{"compound": "amorphous InGaZnO4 (cooled at 3 K/ps)", "system": "Ga atom (bonded to 4 O; 3.63 Å from the defect) at interstitial H (charge +1; as a hydroxyl; nearest metals Ga at 2.5 Å, Ga at 2.5 Å, In at 2.7 Å, In at 2.7 Å and In at 3.0 Å)", "method": "DFT (r2SCAN)", "remark": "such values missed their lab check; a learned potential made the glass", "nuclear quadrupole coupling constant C_Q of ⁷¹Ga [MHz]": 15.2, "electric field gradient asymmetry parameter": 0.66}